DFT results

tetragonal Cr₅Si₃ [I4/mcm]
functional: r²SCAN
enthalpy of formation: -0.19 eV atom⁻¹
measured: formation enthalpy -270 kJ/mol, or -0.35 eV/atom

Cu2MgSiTe4 [I-42m]
functional: r²SCAN
enthalpy of formation: -0.34 eV atom⁻¹

monoclinic zirconium tungstate (ZrW₂O₈) [C2/m]
functional: r2SCAN+rVV10
enthalpy of formation: -2.68 eV atom⁻¹

cubic scandium monotelluride (ScTe) [Fm3̄m]
functional: r2SCAN+rVV10
enthalpy of formation: -1.28 eV atom⁻¹

orthorhombic Dy₂Hg₃Sn₃ [Pmmm]
functional: r²SCAN
enthalpy of formation: -0.45 eV atom⁻¹

rhombohedral Sc₃Ni₂ [R3̄]
functional: r2SCAN+rVV10
enthalpy of formation: -0.34 eV atom⁻¹

tetragonal CuAl₃P₂Te₂ [P4̄m2]
functional: r²SCAN
enthalpy of formation: -0.55 eV atom⁻¹

tetragonal PrPd₂O₄ [I4₁/a]
functional: r²SCAN
enthalpy of formation: -1.73 eV atom⁻¹

monoclinic Ag₂MgMnO₄ [P2/c]
functional: r²SCAN
enthalpy of formation: -1.65 eV atom⁻¹

LaPd2Ge2 [I4/mmm]
functional: r²SCAN
enthalpy of formation: -0.89 eV atom⁻¹

trigonal Ta₃W₂Os [P3̄m1]
functional: r²SCAN
enthalpy of formation: -0.28 eV atom⁻¹

monoclinic HfNb₅C₄ [C2/m]
functional: r²SCAN
enthalpy of formation: -0.65 eV atom⁻¹

orthorhombic Ca₃Al₂Ge₂ [Immm]
functional: r²SCAN
enthalpy of formation: -0.61 eV atom⁻¹

tetragonal SrCuSF [P4/nmm]
functional: rev-vdW-DF2
enthalpy of formation: -2.19 eV atom⁻¹

orthorhombic Zr₂TiN₃ [Immm]
functional: r²SCAN
enthalpy of formation: -1.89 eV atom⁻¹

orthorhombic In₅Bi₂Te [Fmm2]
functional: r²SCAN
enthalpy of formation: -0.09 eV atom⁻¹

SrO2 [I4/mmm]
functional: r2SCANh
enthalpy of formation: -2.08 eV atom⁻¹
measured: formation enthalpy -153.6 kcal/mol (298 K)

Mg3Ge2O5(OH)4 [P31m]
functional: r²SCAN
enthalpy of formation: -2.02 eV atom⁻¹

calcium ferrite-type magnesium aluminium oxide
functional: r2SCAN0
enthalpy of formation: -3.23 eV atom⁻¹
measured: MgAl2O4 (Fd-3m): formation enthalpy -2299.1 kJ/mol, or -3.4041 eV/atom (298.15 K, oxide melt solution calorimetry)

Zn3MnS4 [I-42m]
functional: r2SCAN+rVV10
enthalpy of formation: -0.99 eV atom⁻¹

monoclinic Zr₂ZnAs [P2₁/m]
functional: r²SCAN
enthalpy of formation: -0.86 eV atom⁻¹

orthorhombic VNi₂P₃ [Pnma]
functional: r²SCAN
enthalpy of formation: -0.54 eV atom⁻¹

Lu6WO12 [R-3]
functional: HSE06
enthalpy of formation: -3.40 eV atom⁻¹

orthorhombic Lu₃BO₆ [Cmc2₁]
functional: HSE06
enthalpy of formation: -3.37 eV atom⁻¹

NaBrF4 [I4/mcm]
functional: HSE06+D3
enthalpy of formation: -1.60 eV atom⁻¹

orthorhombic AgMg₂InS₄ [Pmn2₁]
functional: r²SCAN
enthalpy of formation: -1.11 eV atom⁻¹

monoclinic Nd₂MnPtO₆ [P2₁/c]
functional: r2SCAN+U
enthalpy of formation: -2.59 eV atom⁻¹

CdGe2O5 [P-1]
functional: r²SCAN
enthalpy of formation: -1.71 eV atom⁻¹

CsCl-type MnHg [Pm-3m]
functional: r²SCAN
enthalpy of formation: 0.04 eV atom⁻¹
measured: formation enthalpy -1 kcal/mol, or -0.0217 eV/atom

cubic La₄CoIn [F4̄3m]
functional: r2SCAN+rVV10
enthalpy of formation: -0.24 eV atom⁻¹

orthorhombic Au₃PTe₂S₂ [Pmn2₁], spin polarisation off
functional: r²SCAN
enthalpy of formation: 0.04 eV atom⁻¹

orthorhombic SrO₃ [Aea2]
functional: r2SCANh
enthalpy of formation: -1.49 eV atom⁻¹